tetragonal FeEuGe3 (I4mm, tetragonal) by SevenNet-l3i5 (machine-learned potential) => bulk modulus K 87 GPa
B3 titanium(III) nitride by PET-OMAD-S (machine-learned potential) => bulk modulus K 204 GPa; vs experiment: TiN (rock salt (B1), Fm-3m): bulk modulus 288 GPa
triclinic Ag2CaSiS3Se (P1, triclinic) by PBEsol => bulk modulus K 46 GPa
tetragonal Pb2Ru (I4/mcm, tetragonal) by PBEsol => bulk modulus K 107 GPa
trigonal ordered TiS0.5Se1.5 (P-3m1, trigonal) by rVV10 => bulk modulus K 39 GPa
PtAg3 (P63/mmc) by EAM (force field) => bulk modulus K 136 GPa
rhombohedral AuCs2Cl (R-3m, rhombohedral) by PBEsol => bulk modulus K 12 GPa
BaAl2S2Se2 (Cccm) by PET-OMAD-S (machine-learned potential) => bulk modulus K 31 GPa
monoclinic Mg2Ca2Sr2SbAsP2 (Cm, monoclinic) by PBEsol => bulk modulus K 45 GPa
orthorhombic ordered AlP0.6As0.4 (Imm2, orthorhombic) by r2SCAN => bulk modulus K 85 GPa
tetragonal Fe2MnTi3 (P4/mmm, tetragonal) by PET-OMat-S (machine-learned potential) => bulk modulus K 179 GPa
Zr4Pt2CN (P-3m1) by HSE06 => bulk modulus K 185 GPa
monoclinic ZnMgPd4Ca4 (C2/m, monoclinic) by PET-OMat-S (machine-learned potential) => bulk modulus K 55 GPa
LaYAl2In2 (P-3m1) by PET-OMAD-S (machine-learned potential) => bulk modulus K 60 GPa
cubic AuYBa2O6 (Fm-3m, cubic) by PBEsol => bulk modulus K 143 GPa
Sr2SiAl7 (P-4m2) by PBEsol => bulk modulus K 58 GPa
CdHg5S2Se4 (P1) by PBEsol => bulk modulus K 54 GPa
NiPd3Si8 (Pm-3m) by PBEsol => bulk modulus K 146 GPa
triclinic Hg3ZnCa4As4 (P1, triclinic) by PBEsol => bulk modulus K 53 GPa
orthorhombic Ga5PAsSb3 (Imm2, orthorhombic) by PET-OMAD-S (machine-learned potential) => bulk modulus K 56 GPa
Ni3Rh (Pm-3m) by PBEsol => bulk modulus K 234 GPa
RuIrGa2 (P4/mmm) by PET-OMAD-S (machine-learned potential) => bulk modulus K 215 GPa
rhombohedral Ba2BN2H (R-3m, rhombohedral) by PET-MAD-S 1.6 (machine-learned potential) => bulk modulus K 32 GPa
trigonal ZnHgCd2S4 (P3m1, trigonal) by AM05 => bulk modulus K 59 GPa